{"compound": "dhcp aluminum", "system": "neutral lattice vacancy (VAl) (site 2 of 2), 36-atom host supercell", "method": "LDA", "remark": "doubtful", "average DOS within approximately ±0.4 eV of the Fermi level [states/eV per atom]": 0.378}
{"compound": "tin selenide Sn6Se5", "space_group": "#12", "method": "AM05", "average DOS within approximately ±0.4 eV of the Fermi level [states/eV per atom]": 0.339}
{"compound": "NaZnP", "space_group": "P63/mmc", "system": "neutral Na vacancy, 24-atom cell", "method": "HSE06", "theoretical largest energy gap near the Fermi level [eV]": 1.973, "theoretical HOMO-LUMO gap [eV]": 0.000}
{"compound": "scandium zirconium nitride Sc3Zr2N4", "space_group": "#166", "method": "HSE06", "remark": "doubtful: it includes the strain energy of another functional's geometry", "enthalpy of formation [eV per atom]": -1.8}
{"compound": "AgInSe2 (silver indium selenide)", "space_group": "#12", "experiment": "AgInSe2 (chalcopyrite, I-42d): density 5.81 g/cm³ (X-ray)", "method": "PBEsol", "a-axis lattice constant [Å]": 6.829, "b [Å]": 3.941, "unit cell dimension c [Å]": 6.838, "volumetric mass density [g/cc]": 7.285, "average nearest-neighbour interatomic distance [Å]": 2.787, "average distance between In and its 6 nearest neighbours [Å]": 2.790}
{"compound": "Ruddlesden-Popper Ba2ZrO4", "space_group": "I4/mmm", "system": "(100) surface, 8.3 Å film", "method": "r2SCAN+D3(BJ)-ATM", "theoretical minimum direct band gap [eV]": 3.311}
{"compound": "Sr2ZnO2I2", "space_group": "#12", "system": "antimony substituting for zinc (SbZn), on 1 of 6 sublattice sites", "method": "DD-r2SCANH", "theoretical largest energy gap near the Fermi level [eV]": 2.259, "theoretical HOMO-LUMO gap [eV]": 2.259, "net magnetic moment of the simulation cell (spin only) [μB]": 1, "maximum local spin moment [μB]": 0.481}
{"compound": "intermetallic Fe2ZnGa", "space_group": "#123", "system": "neutral zinc-site vacancy (VZn), 32-atom host supercell", "method": "r²SCAN", "average DOS within approximately ±0.4 eV of the Fermi level [states/eV per atom]": 0.534, "degree of spin polarisation around E_F [%]": -36.02, "net magnetic moment of the simulation cell (spin only) [μB]": 40.73, "maximum local spin moment [μB]": 2.736}